First-principles data

| Formula | Symmetry | System | Functional | Remark | Result |
|---|---|---|---|---|---|
| SnCSi6 | No. 111 | +0.75% uniaxial strain along [001] | B3LYP | doubtful: the k-points may have missed a band edge, or a crossing of bands | calculated smallest direct gap 0.835 eV |
| CuIn2Al3O8 | No. 8 | - | SevenNet-l3i5 (machine-learned potential) | without LO-TO splitting | highest zone-center phonon 686 cm⁻¹ |